Calculated properties

At the PBEsol level, Ag2ClI in P3m1 shows a m_h* (harmonic average over directions) of 0.471 m_0, a Voigt–Reuss–Hill shear modulus of 4.37 GPa, a VRH-averaged elastic modulus E of 12.56 GPa, an elastic stiffness coefficient c11 of 41.80 GPa and an elastic stiffness coefficient c12 of 31.90 GPa.
At the HSE06 level, Sr2BiSbO4BrCl in Pm (at 2 GPa) shows a distance from Cl to its farthest first-shell neighbor of 3.071 Å and a change in cell volume of -4.748 %.
According to AM05, LaRuCoSi2 in I-4m2 has a near-Fermi-level density of states (DOS, window half-width ≈ 0.2 eV) of 0.534 states/eV per atom.
According to r2SCAN, BaLaNiSbO6 in Cm (under 8 GPa) (remark: doubtful) has an effective mass of electrons of 1.03 m_0.
At the vdW-DF-C09 level, MoWB4 in R-3m (R-3m order with 0% unlike pairs) shows a calculated band gap of 0.0 eV.
At the r2SCAN level, ZrRhPdCu in Pmmm shows a formation energy of -0.7 eV/atom.
At the MS0 level, FeNb2S6 in Cm (remark: doubtful) shows a m_h* (harmonic average over directions) of 1.810 m_0.
According to r2SCAN, Pb3CdS4 in Imma has a formation energy of -0.7 eV/atom.
According to WC, LaY2Co2B2O3 in I4/mmm has a near-Fermi-level density of states (DOS, window half-width ≈ 0.2 eV) of 0.319 states/eV per atom.
At the PBEsol+DMFT level, Sc2NiVO6 in R3 shows a maximum long-time d-shell magnetic moment in the paramagnetic phase of 1.847 μB and a highest instantaneous on-site magnetic moment of the d electrons of 1.898 μB.
According to PBEsol, La5P4Sb in C2/m has a smallest first-neighbour distance of antimony of 3.138 Å and a distance from Sb to its farthest first-shell neighbor of 3.162 Å.
According to HSE06, Zr2CoNi3Ge3 in Amm2 has a near-Fermi-level density of states (DOS, window half-width ≈ 0.2 eV) of 0.420 states/eV per atom.
At the HSE06+D3 level, monoclinic benzene (C6H6) in P21/c (at 4 GPa) (remark: doubtful) shows a m_h* (harmonic average over directions) of 1.758 m_0.
At the PET-OMat-S (machine-learned potential) level, Ag2CdSiTe4 in Ama2 shows a bulk elastic modulus of 33 GPa.
At the MACE-MPA-0 (machine-learned potential) level, CoNiGeSi in Pm shows a formation energy of -0.4 eV/atom.
According to sX-LDA, MgCdPb2O4 in Pmm2 (on the lattice of MgCdSn2O4) has a calculated minimum direct band gap of 1.383 eV and a 50th-percentile optical transition energy of 4.569 eV.
At the PBEsol level, HfZrAg in P4/mmm shows a polycrystalline transverse sound velocity of 2.173 km s⁻¹ and a Debye temperature derived from elastic moduli of 266.0 K.
According to MACE-MPA-0 (machine-learned potential), HgTl4P4Te in R3m has a formation energy of 0.1 eV/atom.
According to r2SCAN, Fr8Pd4SbAs3 in Imm2 has a unit-cell edge length a of 11.62 Å, a lattice constant b of 14.32 Å, a lattice parameter c of 7.668 Å, a ρ of 6.653 g/cm^3 and an average nearest-neighbor distance of 3.041 Å.
At the r2SCAN level, RhIn3 in P42/mnm (under 2 GPa) shows a change in cell volume of -2.165 %.
According to rev-vdW-DF2, molybdenum(VI) oxide-II has a lowest photon energy hν with α ≥ 10 μm⁻¹ of 2.937 eV, a 589 nm reflectivity of 23.38 %, a refractive index n (λ = 589 nm) of 2.872, a k (589 nm) of 0.000, a refractive index n (λ = 193 nm) of 1.827 and a k (193 nm) of 0.969. Experimentally, MoO3 (Pnma) has a refractive index of 2.3.
At the GAM level, In2BiS in P4/mmm shows a V/N of 30 Å3/atom.
According to PBEsol, Mo4AuGeC2 in P-6m2 has a formation energy of -0.1 eV/atom.
At the evGW@r2SCAN level, LiSbS2 in Pnma shows a lowest photon energy hν with α ≥ 10 μm⁻¹ of 3.254 eV, a 589 nm reflectivity of 23.34 %, a refractive index n (λ = 589 nm) of 2.869, a k (589 nm) of 0.000, a refractive index n (λ = 193 nm) of 1.837 and a k (193 nm) of 2.268.